r2SCAN molecular dynamics predicts that the recoil ejection of Hf from the surface of reconstruction of clean monoclinic HfO2(001) in which 2 F were then put in place of O at 0.9 per nm² (kick along the outward normal to the Hf atom, which has 5 Hf-O and 1 Hf-F bonds to the surface and lies 1.20 Å below the highest atom, 1.06 nm² cell at 0 K, one trajectory after a recoil of 18.36 eV) has a gain in potential energy (at 115.26 fs) of 11.70 eV, a gain in potential energy (at 145.26 fs) of 12.49 eV, a gain in potential energy (at 180.13 fs) of 12.77 eV and a gain in potential energy (at 219.9 fs) of 13.60 eV.
r2SCAN molecular dynamics gives one impact of a neutral 50 eV Ar atom on rearranged form of bare β-Si3N4(0001) (incident along the normal, on a line that passes 1.78 Å from N 0.8 Å below the top and 0.46 Å from Si 1.9 Å below the top, slab at 0 K, depths below the host's highest atom, negative above it) (remark: one trajectory, not a mean) a gain in potential energy (at 217.5 fs) of 10.35 eV and a gain in potential energy (at 260.1 fs) of 9.66 eV.